Computed values

rhombohedral HgIn4As4Se (R3m, #160) / HSE06 with spin–orbit coupling / smallest principal electron effective mass: 0.027 m_e / maximum electron effective mass m*e,max over all directions: 0.033 m_e / density of states effective mass for electrons: 0.025 m_e / effective density of states in the conduction band at 300 K: 1e+17 cm^-3 / effective mass (holes): 0.34 m_e / hole effective mass along the lightest direction: 0.25 m_e
triclinic C12H18Cl4N2OZn (P-1, #2) / r2SCAN+rVV10 / ⟨q_Bader⟩(N): -1.17 e / ⟨q_Bader⟩(H): 0.27 e / ⟨q_Bader⟩(Zn): 1.16 e / ⟨q_Bader⟩(C): 0.02 e / ⟨q_Bader⟩(O): -1.23 e / ⟨q_Bader⟩(Cl): -0.69 e
tetragonal Zr3Ag2 (I4/mmm, #139) / DFT-r2SCAN / Zr 4d electron count per atom (filled states): 3.1 / occupied Zr 4d band center relative to the Fermi level: -1.50 eV / Ag 4d electron count per atom (filled states): 9.7 / occupied Ag 4d band center relative to the Fermi level: -5.25 eV
monoclinic Ba6ZnN2 (C2/m, #12) / r2SCAN+rVV10 / theoretical energy band gap: 0.00 eV
orthorhombic Fe2RhPt3 (Cmmm, #65) / DFT-r2SCAN / Fe 3d electron count per atom (filled states): 6.4 / occupied Fe 3d band center relative to the Fermi level: -3.70 eV / Rh 4d electron count per atom (filled states): 8.3 / occupied Rh 4d band center relative to the Fermi level: -2.70 eV / Pt 5d electron count per atom (filled states): 9.0 / occupied Pt 5d band center relative to the Fermi level: -3.78 eV
trigonal CsRhPbH6 (P3m1, #156) / DFT-HSE06 / theoretical energy band gap: 2.78 eV
tetragonal Sc2HfNbO (P4/mmm, #123) / DFT-r2SCAN / Sc–O nearest-neighbor distance: 2.18 Å / Hf–O nearest-neighbor distance: 2.27 Å / Hf–Nb nearest-neighbor distance: 3.08 Å
Tl2SrMnCl6 (R-3) / r2SCAN+U+rVV10 / electron eff. mass (ab plane): 1.2 m_e / electron effective mass along [001]: 0.57 m_e
monoclinic Eu2InNbO6 (P2_1/c, #14) / DFT-r2SCAN / theoretical energy band gap: 0.29 eV
tetragonal PdCu4Al5 (P4/mmm, #123) / DFT-r2SCAN / B0: 139 GPa
triclinic C13H12O2 (P-1, #2) / r2SCAN+rVV10 / hole eff. mass (17° from [101]): 0.83 m_e / hole effective mass mh* at 6° from [010]: 2.5 m_e / hole eff. mass (20° from [10−1]): 10 m_e
monoclinic KCu3O2(AsO4)2 (C2/m, #12) / DFT-r2SCAN / second-order elastic constant C11: 141 GPa / second-order elastic constant C12: 37.9 GPa / second-order elastic constant C13: 23.5 GPa / second-order elastic constant C22: 111 GPa / second-order elastic constant C23: 27.5 GPa / second-order elastic constant C33: 62.8 GPa